ordered Rb₀.₅K₀.₅HSO₃ [P1, No. 1], superlattice period 1 + 1 | hybrid DFT (HSE06) | average distance between Rb and its 8 nearest neighbours 3.037 angstrom